At the PBEsol level, the (11-20) surface plane of wurtzite InAs (6.4 Å film) shows a surface energy γ of 0.52 J/m2. In experiments on InAs (F-43m), the surface energy is 0.43 J/m² (single crystal, (110) face, indentation). According to PBEsol, the (110) surface plane of Nb2RuPt (P4/mmm) (8.1 Å film) has a surface energy γ of 2.64 J/m2.